Simulation summary

With PBEsol on HSE06 geometries, we obtain for a S_Si-O_i pair in Si (charge +1, spin 1/2, about C1 symmetry, nucleus: Si with 4 Si at 2.35 to 2.36 Å, 3.66 Å from the atom with the most spin) (remark: the isotropic part lacks core polarization) a ²⁹Si Fermi contact term of -22.4 MHz and an anisotropic ²⁹Si hyperfine constant b (A∥ = a + 2b) of -1.82 MHz.